Computed values

formula & space group & system & functional & remark & calculated E_g [eV] & measured \\
\hline
MgAs2O6 & Cmmm, No. 65 & - & PBE0@PBE & - & 2.68 & - \\
Cd4Hg2SSe5 & P3m1 & +1.6% biaxial strain in the (11-20) plane & HSE06+D3(BJ) & doubtful: the step to a band edge, which was taken from another method's bands, may not hold here & 0.49 & - \\
Pb3HfTiO7 & I4mm, No. 107 & - & PBE0 & - & 3.37 & - \\
Sc2GaPAs2 & P-6m2 & - & DFT-PBEsol & - & 0.00 & - \\
Sc4InN5 & Immm & +1.6% biaxial strain in the (010) plane, other dimensions held & DFT (LDA) & - & 0.41 & - \\
SnO2 & C2221 & - & DFT-PBE & - & 2.07 & SnO2 (P42/mnm): band gap = 3.5 eV (approximate) \\
wurtzite AlN & - & +1% [0001] uniaxial strain, lateral dimensions fixed & HSE06@PBE & - & 5.49 & unstrained AlN (2H, P63mc): band gap = 6.2 eV (300 K) \\
cuprite Cu2O & - & +0.75% (001) biaxial strain & DFT-PBEsol & - & 0.51 & unstrained Cu2O (cuprite, Pn-3m): band gap = 2.0 eV \\